- NaMnO2 in P-1: r²SCAN magnetic moment 0.00 μB/atom